Calculated properties

According to r²SCAN, from the Fermi surface, ScPtSi (Pnma) has an average plasma frequency ωp of 3.87 eV.
According to r²SCAN, from the Fermi surface, GeNiTi (R3m) has an average plasma frequency ωp of 0.73 eV.